DFT results

zinc-blende SiGe (F-43m)
functional: DD-PBE0
calculated largest E<sub>g</sub> near the Fermi energy: 0.875 eV
calculated E<sub>gap</sub> (HOMO-LUMO): 0.875 eV
lab value: Si0.5Ge0.5 (alloy, amorphous): optical gap = 1.43 eV (film, hydrogenated a-Si,Ge:H, about 50 at.% Ge, magnetron sputtered, Tauc plot)

monoclinic LiTlCl<sub>4</sub> (C2/m)
functional: HISS
remark: doubtful
hole effective mass (harmonic mean over directions): 1.462 m0

monoclinic CaMg<sub>3</sub>O<sub>12</sub> (C2)
functional: MACE-MPA-0+D3(BJ) (machine-learned potential)
atomic volume: 10 Å3/atom

Sn3Si5Ge8 (R3m), Sb substituting for Ge (site 5 of 8), 1 in 24
functional: HSE
substitution energy: 0.9 eV

tetragonal CaLa<sub>9</sub>Y<sub>2</sub> (P4/mmm)
functional: HSE
electronic DOS in a window of about ±0.4 eV centered on the Fermi energy: 1.242 states/eV per atom

monoclinic Sr<sub>4</sub>As<sub>3</sub>PF<sub>4</sub> (Cm)
functional: HSE
atomic volume: 21 Å3/atom

LaYPd2In4 (Amm2), (010) surface, 9.1 Å film
functional: GGA-PBEsol
specific surface energy: 1.1 J/m2

hexagonal TiRh<sub>3</sub> (P6<sub>3</sub>/mmc), (10-11) facet, 9.5 Å thick
functional: HSE
electronic DOS in a window of about ±0.2 eV centered on the Fermi energy: 0.569 states/eV per atom

tetragonal Zr<sub>4</sub>CoPd (P4/mcc), (101) facet, 8.2 Å thick
functional: HSE12
electronic DOS in a window of about ±0.2 eV centered on the Fermi energy: 0.562 states/eV per atom

monoclinic ZrGe<sub>3</sub>O<sub>8</sub> (P2)
functional: SCAN
remark: doubtful
hole effective mass (harmonic mean over directions): 2.266 m0

tetragonal FeSn<sub>2</sub> (I4/mcm), iridium substitutional on iron, 1/8 substitution
functional: r²SCAN
remark: not the ground state
a: 6.627 Å
lattice constant c: 5.337 Å
average distance from the impurity site to the 10 nearest atoms: 2.818 Å
relative change in volume per atom: 1.080 %

trigonal RbAu<sub>3</sub>Se<sub>2</sub> (P-3m1)
functional: HSE
calculated E<sub>gap</sub>: 2.5 eV

tetragonal Co<sub>2</sub>AgS<sub>4</sub> (I4<sub>1</sub>/amd), lead substitutional on silver, 1/4 substitution
functional: r²SCAN
electronic DOS in a window of about ±0.4 eV centered on the Fermi energy: 0.301 states/eV per atom

tetragonal Co<sub>8</sub>Al (I4/mmm)
functional: GGA-PBEsol
remark: without LO-TO splitting
highest-frequency Γ mode without LO–TO splitting: 340 cm-1

Mo2VSnS8 (P3m1), neutral Mo vacancy (site 2 of 2), 36-atom cell
functional: LDA
electronic DOS in a window of about ±0.4 eV centered on the Fermi energy: 0.322 states/eV per atom
electron spin polarization in an energy window around E<sub>F</sub>: -6.26 %
total magnetic moment per cell: 1.657 μ_B
largest atomic spin magnetic moment: 0.515 μ_B

hexagonal HfZr<sub>2</sub> (P6/mmm), (10-10) facet, 4.3 Å thick
functional: r²SCAN
mean nearest-neighbor separation: 2.932 Å
height difference between the highest and lowest nuclei in the film: 2.834 Å
smallest interatomic separation: 2.834 Å

ScInTe3 (Cmc21), sheet, 1 layer
functional: r²SCAN
electron band mass: 0.32 m0

orthorhombic V<sub>3</sub>C (Pmmn), (100) facet, 8.3 Å thick
functional: GGA-PBEsol
E<sub>vac</sub> − E<sub>F</sub>: 4.5 eV

CrCuAl (P4/nmm), neutral Cu-on-Al antisite, 24-atom cell
functional: r2SCAN+rVV10
remark: doubtful: the cells may be in different spin or electronic states, so their differences needn't come from the stated change
electronic DOS in a window of about ±0.4 eV centered on the Fermi energy: 0.323 states/eV per atom
electron spin polarization in an energy window around E<sub>F</sub>: 14.68 %
total magnetic moment per cell: 0.781 μ_B
largest atomic spin magnetic moment: 2.169 μ_B

K2HOBr (P21/m), (100) surface, 6.3 Å film
functional: HISS+SOC
remark: doubtful: it includes the strain energy of another functional's geometry
specific surface energy: 0.2 J/m2

BaCoSe2O8 (R-3), neutral F interstitial, 36-atom cell, from the pure elements
functional: HSE
remark: doubtful: it includes the strain energy of another functional's geometry
ΔE<sub>f</sub>: 0.8 eV

tetragonal TaPt<sub>2</sub> (I4/mmm), (001) facet, 4.2 Å thick
functional: HSEsol
electronic DOS in a window of about ±0.2 eV centered on the Fermi energy: 0.881 states/eV per atom

hexagonal Hf<sub>4</sub>C<sub>2</sub>AsSe (P-6m2)
functional: GGA-PBEsol
remark: without LO-TO splitting
highest-frequency Γ mode without LO–TO splitting: 575 cm-1

tetragonal Mg<sub>2</sub>TiGa (P4/mmm), molybdenum substitutional on titanium, 1/8 substitution
functional: PET-OMat-S (machine-learned potential)
substitution energy: 1.0 eV